Computed values

compound, symmetry, case, theory, remark, result
orthorhombic ordered W0.5Mo0.5Si2, Cmmm, "(100) slab, 4.5 Å thin film", LDA, -, density of states within about 0.2 eV of the Fermi level 0.750 states/eV per atom
AgCuAl2, Pmmm, "(110) surface, 4.1 Å film", PBEsol, doubtful, density of states within about 0.2 eV of the Fermi level 0.404 states/eV per atom
HfTiGeSi3, C2, -, PBE, -, density of states within about 0.2 eV of the Fermi level 0.333 states/eV per atom
orthorhombic yttrium aluminum silicide Y2AlSi2, Immm, "(100) slab, 8.1 Å thin film", PBE, doubtful, density of states within about 0.2 eV of the Fermi level 0.636 states/eV per atom
orthorhombic strontium copper oxide SrCu2O3, Cmmm, -, r²SCAN, -, density of states within about 0.2 eV of the Fermi level 0.297 states/eV per atom
TaW intermetallic, -, "thin (010)-oriented layer, roughly 12 Å in thickness, corresponding to a {110} face of the cubic parent", PBE, -, density of states within about 0.2 eV of the Fermi level 0.839 states/eV per atom
rammelsbergite (nickel diarsenide), -, "(010) slab, 11.5 Å thin film", PBE, -, density of states within about 0.2 eV of the Fermi level 0.487 states/eV per atom
calcium cobalt arsenide CaCo2As2, -, "thin (101)-oriented layer, approximately 11 Å thick, indexed in the ordered unit cell, with Ge on the outermost As sites", PBE, -, density of states within about 0.2 eV of the Fermi level 1.051 states/eV per atom
WCu5, P6322, "(10-10) surface, 3.9 Å film", PBEsol, -, density of states within about 0.2 eV of the Fermi level 0.538 states/eV per atom
CuAuSn, I4/mmm, -, LDA, -, density of states within about 0.2 eV of the Fermi level 0.287 states/eV per atom
WMoO5, Amm2, "(010) surface, 5.6 Å film", PBEsol, -, density of states within about 0.2 eV of the Fermi level 0.266 states/eV per atom
cubic cobalt zinc germanide Co2ZnGe, Fm-3m, "(110) slab, 6.0 Å thin film", LDA, -, density of states within about 0.2 eV of the Fermi level 0.920 states/eV per atom
PtGe2, Pnnm, "(010) surface, 15.5 Å film", optB86b-vdW, -, density of states within about 0.2 eV of the Fermi level 0.448 states/eV per atom
orthorhombic titanium niobium germanide TiNbGe4, F222, "(110) slab, 8.6 Å thin film", r²SCAN, -, density of states within about 0.2 eV of the Fermi level 0.613 states/eV per atom
tetragonal Zr3CN2, I4/mmm, "(001) slab, 20.8 Å thin film", PBEsol, -, density of states within about 0.2 eV of the Fermi level 0.252 states/eV per atom
hexagonal LiPt intermetallic, P-6m2, "(11-20) slab, 8.3 Å thin film", LDA, doubtful, density of states within about 0.2 eV of the Fermi level 0.516 states/eV per atom
B1 zirconium nitride, -, "(110) slab, 11.2 Å thin film", LDA, -, density of states within about 0.2 eV of the Fermi level 0.405 states/eV per atom
cubic BaHg intermetallic, Pm-3m, -, PW91, -, density of states within about 0.2 eV of the Fermi level 0.686 states/eV per atom; mean Fermi velocity 6.831 10⁵ m/s
hexagonal cobalt molybdenum silicide Co6MoSi6, P6/mmm, "(10-11) slab, 3.7 Å thin film", PBE, -, density of states within about 0.2 eV of the Fermi level 1.101 states/eV per atom
orthorhombic Ba2InBi intermetallic, Amm2, -, revPBE, -, density of states within about 0.2 eV of the Fermi level 0.628 states/eV per atom; mean Fermi velocity 3.096 10⁵ m/s
tetragonal calcium cobalt phosphide CaCo2P2, I4/mmm, "(100) slab, 3.8 Å thin film", LDA, -, density of states within about 0.2 eV of the Fermi level 0.892 states/eV per atom; largest spin moment on one atom 0.000 μB
rhombohedral lead silicide Pb3Si5, R3m, "(11-20) slab, 8.6 Å thin film", PBE, doubtful, density of states within about 0.2 eV of the Fermi level 0.203 states/eV per atom
WMoNi4, C2/m, "(100) surface, 7.6 Å film", PBEsol, -, density of states within about 0.2 eV of the Fermi level 1.123 states/eV per atom
orthorhombic ordered W0.5Mo0.5, Cmmm, "(010) slab, 9.0 Å thin film", PBEsol, doubtful, density of states within about 0.2 eV of the Fermi level 0.883 states/eV per atom